Computed values

Compound	Case	Functional	Remark	log10 of the rate constant (s⁻¹) for reaction from the adsorbed state at 300 °C	log10 of the rate constant (s⁻¹) for reaction from the adsorbed state at 400 °C
hydroxylated α-cristobalite SiO$_2$(101) (single silanols, 4.9 OH/nm²)	reaction O-B(NMe2)2* + H2O → O-B(NMe2)(OH)* + HNMe2 (co-reactant's ligand exchange; following O-H* + B(NMe2)3 → O-B(NMe2)2* + HNMe2; the grafted B is bonded to one O of the surface), 1.63 nm² cell	transition-state theory on HSE06-D3(BJ)//r²SCAN+rVV10 with a CCSD(T) cluster correction	r2SCAN+rVV10 missed its lab check on barriers; a lower path may exist	3.8	5.1